* uncovered (111) face of platinum, surface Pt atom (bonded to 9 Pt, and to O of the adsorbate; level with the adsorbate-free surface's top heavy atom) beside intact adsorbed acetylacetone (enol), coverage 0.94 per nm²: r2SCAN ΔSCF on r2SCAN+rVV10 geometries (remark: its lab check passed, but had no case like this) core-level Pt 4f7/2 binding energy (from the Fermi level, calibrated to one measured line) 71.29 eV, core-level Pt 4f7/2 binding-energy shift (relative to the substrate's own line) 0.23 eV, initial-state part of the Pt 4f7/2 shift (relative to the substrate's own line) 0.14 eV, final-state (screening) part of the Pt 4f7/2 shift (relative to the substrate's own line) 0.09 eV